DFT results

thermal ALD of NiAl on Al/Ni-terminated NiAl(110) from Ni(tmeda)Cl2, then AlCl3, then H2, doses: 10 Pa for 2 s then 100 Pa for 10 s then 100 Pa for 10 s, with 5 s purges, tmeda: tetramethylethylenediamine by a mean-field microkinetic model on optB88-vdW//rev-vdW-DF2 (worse than guessing on published processes) (remark: this model missed its lab check; the model has no sink for the precursor's carbon, so any that stays limits growth; no growth of NiAl; that may be false, as this functional puts deposition too far uphill) → net growth per cycle of aluminum at a deposition temperature of 100 °C 0.00 atoms/nm², net growth per cycle of nickel at a deposition temperature of 100 °C 0.00 atoms/nm²
the aqueous equilibrium [Mn(H2O)6]²⁺ + C3H4N2 ⇌ [Mn(C3H4N2)(H2O)5]²⁺ + H2O, ligand, in any protonation state: imidazole by PBE0-D3(BJ)/SMD//B3LYP-D4 with no outer waters (remark: the same calculation in ωB97M-V/SMD missed its lab check; the method's mean absolute error on like measurements is 8.8 log units) → log10 of the stability constant at 25 °C 2.4
low-density a-InGaZnO₄ model with ρ = 5.24 g·cm⁻³, Ga atom (bonded to 4 O; 3.33 Å from the defect) at an O vacancy holding one H (charge +1; as H on metal; the missing O was bonded to 1 In, 1 Ga and 1 Zn; nearest metals Zn at 1.8 Å, In at 2.0 Å, Ga at 2.8 Å, Zn at 3.0 Å and Zn at 3.3 Å) by r²SCAN (remark: such values missed their lab check; a learned potential made the glass; the structure isn't a minimum in HSE06) → gallium-71 quadrupolar coupling C_Q 13.5 MHz, quadrupolar asymmetry parameter η_Q 0.60
NF₃ on clean Cu(111), coverage 1.14 per nm², intact by rev-vdW-DF2 (remark: the same calculation in r2SCAN+rVV10 missed its lab check; at best metastable, as a reacted form is lower in r2SCAN+rVV10) → ΔE_ads (negative means binding) -0.13 eV
amorphous SiO₂ with 4.1 OH per 100 Å² of surface, reaction Mo(CO)6 → Mo(CO)5* + CO at a full inhibitor layer of 2,2,6,6-tetramethyl-3,5-heptanedione (enol) (bound by Hthd + OH* → C11H19O2* + H2O; 1.4 per nm²), less one molecule per cell,, 1.45 nm² cell by HSE06-D3(BJ)//r2SCAN+rVV10 (remark: not checked against measurements; from a constrained structure, not a true saddle; one patch of a glass that a learned potential made; the slab has a lower form) → transition-state energy relative to the separated reactants 0.60 eV, activation energy from the adsorbed state 1.52 eV, ΔE_TS = E_TS(with inhibitor) − E_TS(without inhibitor), best site on each surface 0.35 eV
process MoH₂Cl₄(g) + e⁻ → MoH₂Cl₃(g) + Cl⁺(g) + 2e⁻ by B2GP-PLYP-D3(BJ)//ωB97X-D3(BJ) (remark: not checked against measurements; the neutral has a lower form) → thermodynamic threshold (T = 0 K) 14.96 eV
amorphous In-Ga-O with In:Ga = 3:1, O atom (bonded to 3 In and 1 Ga at 1.86 to 2.55 Å), defect-free, quenched sample 3 by r2SCAN with semicore states (remark: such values missed their lab check; a learned potential made the glass) → ¹⁷O NMR quadrupolar coupling parameter C_Q -2.78 MHz
aqueous conversion of [Ni(HO2)3(H2O)3]⁻ (octahedral, triplet, ligand bound by 3 O, protonated at O ×3) to [Ni(HO2)2(H2O2)(OH)(H2O)2]⁻ (octahedral, triplet, ligand bound by 2 O and 1 OH, protonated at O ×3 and coordinated O), balanced by liquid water; ligand, in any protonation state: peroxide by LC-ωPBE-D3(BJ)/SMD//B3LYP-D4 with no outer waters (remark: not checked against measurements) → standard Gibbs energy change at 25 °C 1.6 kJ/mol
Ni3Sn-type MoRh₃, (10-11) top surface, current along [-12-10], single crystal with fully diffuse surfaces by r2SCAN + a Boltzmann size-effect model (remark: not checked against measurements; its bulk resistivity comes from a calculation that missed its lab check) → line resistivity at 295 K (5 nm CD, aspect ratio 1) 39.4 μΩ·cm, line resistivity at 295 K (10 nm CD, aspect ratio 1) 29.8 μΩ·cm, line resistivity at 295 K (20 nm CD, aspect ratio 1) 24.8 μΩ·cm
pristine TiN(100), reaction Si(nBu)(OH)3 → C4H11O3Si* + H* (by O-H scission, with the H going to the surface's N; Si(nBu)(OH)3 = butyltrihydroxysilane), 1.16 nm² cell by r2SCAN+rVV10 (remark: this method missed its lab check on barriers) → activation energy from the adsorbed state 0.63 eV, transition-state energy relative to the separated reactants -1.55 eV
α-AlF₃(011̄2) + 1 AlF₃, reaction Al(Me2amd)3* → Al(Me2amd)3(g) (Me2amd = N,N'-dimethylacetamidinate) at the added Al atom (originally bonded to 5 F), 1.92 nm² cell by r2SCAN+rVV10 (remark: not checked against measurements; a state may be metastable) → E_des of the etch product 3.46 eV
gaseous GaCl(NEtMe), name: chloro(ethylmethylamido)gallium by ωB97M-V//ωB97X-D3(BJ) (remark: not checked against measurements; the ion is at best metastable) → adiabatic ionization potential 6.91 eV
H-covered Ru(0001) (θ = 1 ML, fcc sites), Ru atom (bonded to 4 O) of intact adsorbed RuO4, coverage 0.99 per nm² by RPBE ΔSCF on r2SCAN+rVV10 geometries (remark: not checked against measurements; at best metastable, as a reacted form is lower; less sure for a transition metal in a compound) → Ru 3d5/2 chemical shift from ruthenium bonded to 4 O in the free RuO₄ molecule, vacuum-referenced by adding the adsorbate-free surface's work function -6.85 eV
Nb (Im3̄m, cubic), Clᵢ by RPBE + defect scattering theory → dilute-limit defect resistivity per at.% 7.37 μΩ cm per at.%
orthorhombic ScRuSi by RPBE + Boltzmann transport (remark: the same calculation in r2SCAN missed its lab check; the mean free path is too short for Boltzmann transport to be reliable) → electron-phonon resistivity at 295 K along [100] 135 μΩ·cm, b-axis phonon-limited resistivity at 295 K 47.3 μΩ·cm, ρ_c(295 K), phonon-limited 75.7 μΩ·cm, direction-averaged phonon-limited resistivity at 295 K 71.8 μΩ·cm
gaseous Zr(OH)2, name: dihydroxozirconium by ωB97M-V//ωB97X-D3(BJ) → contribution of zirconium 5s atomic orbitals to the molecular orbital holding the excess electron in the relaxed anion 71 %, contribution of zirconium 4d atomic orbitals to the molecular orbital holding the excess electron in the relaxed anion 20 %, share of the attached electron's orbital in the relaxed anion not accounted for by the isolated atoms' occupied shells 9 %, root-mean-square radius of the excess electron's orbital at the optimized anion geometry 2.7 Å
rutile-phase TiO₂ containing 2 Sc in place of Ti and 2 Cl in place of O per 8 formula units, lowest arrangement found, stress-free, space group Imma, the ideal rutile cell's axes a ≤ b by DFT-LDA (remark: the same calculation in PBEsol on the r2SCAN+rVV10 structure missed its lab check) → optical dielectric constant ε_opt (E ∥ a) 6.35, ε^∞_bb 6.35, high-frequency relative permittivity parallel to the c axis 7.08
S–Rh pair (neutral atoms, isolated), lowest electronic state found, spin-unrestricted by scalar-relativistic LDA (remark: unlike r2SCAN's) → number of unpaired electrons (n_α − n_β) at r = 0.9 Å 1, number of unpaired electrons (n_α − n_β) at r = 1.3 Å 1, number of unpaired electrons (n_α − n_β) at r = 1.4 Å 1, number of unpaired electrons (n_α − n_β) at r = 1.5 Å 1, number of unpaired electrons (n_α − n_β) at r = 1.6 Å 1
OH⁻ attack on a Sn(OH)₃-OSn(OH)₃ cluster representing SnO₂ with Sn–O bond rupture in aqueous medium, 3 further explicit waters, etchant at 1 mol/L, hydrolysis by ωB97M-V/C-PCM//B3LYP-D4 (remark: this method missed its lab check; the metal has fewer neighbors than in many solids, so may react far more easily than its film; the metal may hold too few waters; ωB97M-V's barriers on metals are below measured ones; forms with a further bridge, which can be much lower, were left out) → ΔG‡(25 °C, largest rise from reactants or any earlier minimum) 44.4 kJ/mol, base-10 logarithm of the per-bond Eyring rate in s⁻¹ at 25 °C and an etchant concentration of 1 mol L⁻¹ 5.0
non-crystalline Si₃N₄ with 4.3 surface NH₂ and 4.3 surface NH per square nanometer, reaction [C2H3O2]* + HfCp(OMe)3 → OMe* + [C2H3O2]Hf(C5H5)(OMe)2 (HfCp(OMe)3 = (cyclopentadienyl)trimethoxohafnium) at a full inhibitor layer of acetic acid (bound by AcOH + NH2* → C2H3O2* + NH3; 4.3 per nm²), 1.16 nm² cell, gas at 10 Pa by transition-state theory on r2SCAN+rVV10 (remark: not checked against measurements; a higher saddle may lie on the way; from a constrained structure, not a true saddle; its edge-sharing tetrahedra may be unusually reactive; one patch of a glass that a learned potential made; the slab has a lower form; with estimated vibrations) → log10(ν / s⁻¹) of the reaction out of the adsorbed state at 250 °C 13.1, log k (base 10, k in s⁻¹) for the surface reaction from the adsorbed state at 250 °C -0.5
CF₃ + HCO dissociation channel of the isolated CF₃CHO molecule, parent molecule: trifluoroacetaldehyde by CCSD(T)//ωB97X-D3(BJ) (remark: not checked against measurements) → D_0 3.54 eV
SiCl₄ adsorbed on fluorinated α-Al₂O₃(11̄02) with 8.2 terminal F and 8.2 bridging F per nm², coverage 0.82 per nm², intact by r2SCAN+rVV10 (remark: the surface is metastable, as it has a lower form; at best metastable, as a reacted form is lower in r2SCAN+rVV10) → net Bader charge of the adsorbate 0.08 e, VL shift upon adsorption -1.06 eV
m-HfO₂, Va_O–Va_O, charge +1, spin 1/2, on the O site with 4 Hf at a mean 2.20 Å and the O site with 3 Hf at a mean 2.08 Å, about C1 symmetry, nucleus: Hf with 7 O at 2.04 to 2.25 Å, 3.39 Å from the atom with the most spin by r2SCAN on HSE06 geometries (remark: hardly checked against measurements for such a metal; the orbital term is left out, and may be large; the isotropic part lacks core polarization) → isotropic hyperfine coupling constant of ¹⁷⁷Hf 10.7 MHz, axial hyperfine constant b of hafnium-177 with A∥ = a + 2b 0.29 MHz
amorphous Ta₂O₅ with 4.7 OH per 100 Å² of surface, reaction OH* + aniline → NHPh* + H2O, 1.27 nm² cell by r2SCAN+rVV10 (remark: not checked against measurements; one patch of a glass that a learned potential made; the slab has a lower form) → final-state energy with products adsorbed, relative to reactants at infinite separation -0.42 eV, ΔE, separated reactants → separated products 0.22 eV, reaction energy for desorption of the gaseous product 0.64 eV
YRhIn (P6̄2m, hexagonal), r2SCAN structure by HSE06 + Boltzmann transport with a constant mean free path (remark: not checked against measurements) → transverse orbital magnetoresistance ratio averaged over three axes for field times mean free path of 100 T nm 3.2 %, transverse orbital magnetoresistance ratio averaged over three axes for field times mean free path of 1000 T nm 54 %, ordinary (orbital) longitudinal magnetoresistance averaged over three axes at a field–mean-free-path product of 100 T nm 1.9 %, ordinary (orbital) longitudinal magnetoresistance averaged over three axes at a field–mean-free-path product of 1000 T nm 29 %
GaAs:S (F-43m, N_S = 8.1×10²⁰ cm⁻³, 3.7% of As sites), periodic array of neutral dopants, at the undoped r2SCAN lattice, no spin-orbit coupling by r²SCAN (remark: not checked against measurements) → doping-induced valence band edge shift (aligned at the host cores) -0.081 eV, spectral weight P_Km(k) of the valence band edge state 97 %, proportion of the VBM wavefunction residing on S 1.3 %, shift of the conduction band minimum on doping, referenced to the host atomic cores -0.217 eV, Bloch spectral weight of the CB edge 79 %, fraction of the conduction band edge state on sulfur 5.2 %
amorphous In-Ga-Zn-O (In:Ga:Zn = 2:3:1), Zn atom (neighbours O at 1.88, 1.91, 2.09 and 2.18 Å; nearest metal Ga at 2.90 Å; 5.64 Å from the defect) at an O vacancy holding one H (charge 0; as H on metal; the missing O was bonded to 1 In and 2 Ga; nearest metals In at 2.0 Å, Zn at 2.2 Å, In at 3.1 Å, Ga at 3.2 Å and Ga at 3.2 Å) by r²SCAN (remark: a learned potential made the glass; this form is never the stable one in HSE06) → integrated s spin density within the atom's PAW sphere 0.007 electrons, atomic p spin population (PAW sphere) 0.019 electrons, d contribution to the atomic spin moment inside the PAW sphere 0.030 electrons
oxidative addition reaction MoI₄ + HCl → MoHClI₄ in the gas phase by ωB97M-V//ωB97X-D3(BJ) (remark: this method missed its lab check on transition metals' reaction enthalpies) → ΔH_rxn at 298 K 123.5 kJ/mol, reaction Gibbs energy Δ_rG at 100 °C and 1 bar 173.5 kJ/mol, reaction Gibbs energy Δ_rG at 200 °C and 1 bar 186.7 kJ/mol, reaction Gibbs energy Δ_rG at 300 °C and 1 bar 199.7 kJ/mol, reaction Gibbs energy Δ_rG at 400 °C and 1 bar 212.5 kJ/mol
am-Ga₂O₃, Ga atom (neighbours O at 1.79, 1.85, 1.90 and 1.93 Å; nearest metal Ga at 2.71 Å; 3.42 Å from the defect) at an O vacancy (charge +2; the missing O was bonded to 3 Ga; nearest metals Ga at 1.8 Å, Ga at 2.2 Å, Ga at 2.4 Å, Ga at 2.4 Å and Ga at 3.2 Å) by LAK on r2SCAN geometries (remark: such values missed their lab check; a learned potential made the glass; includes a lasting rearrangement of the glass) → gallium-71 quadrupolar coupling C_Q 24.7 MHz, quadrupolar asymmetry parameter η_Q 0.64
clean Mo(110), full inhibitor layer of diethyl sulfide (bound by Et2S → C2H5S* + C2H5*), 1.54 nm² cell, 2.6 molecules per nm² by r2SCAN+rVV10 → largest opening diameter after removal of the most weakly bound molecule 3.8 Å, projected vdW area of the molecules per unit surface area, overlaps counted once 0.88, widest opening diameter 1.2 Å, average elevation of the molecules' outermost atoms above the surface 5.2 Å
amorphous In-Ga-Zn-O (In:Ga:Zn = 2:2:1), Zn atom (bonded to 4 O; 3.38 Å from the defect) at interstitial H (charge +1; as a hydroxyl; nearest metals Ga at 2.4 Å, In at 2.6 Å, In at 2.7 Å, In at 3.0 Å and Ga at 3.3 Å) by r²SCAN (remark: not checked against measurements; a learned potential made the glass; includes a lasting rearrangement of the glass; without the cell's charged background, about 0.2 eV higher per unit of positive charge; with the core hole its sign may differ) → initial-state Zn 1s core-level shift (CLS) from the mean Zn binding energy in the defect-free film -0.04 eV, initial-state Zn 1s core-level binding energy shift relative to the same atom in the defect-free structure 0.13 eV
amorphous SiBCN with 8% H (modelled as Si28B24N54C8H10), one Ne atom, at one cell's lowest site, centred 3.16 Å from the nearest atom of the undisturbed glass, closest contact Ne to H 3.17 Å by rev-vdW-DF2 on r2SCAN+rVV10 geometries (remark: not checked against measurements; the glass is a bond-switching model) → solution energy (relative to the free gas, negative if bound) -0.13 eV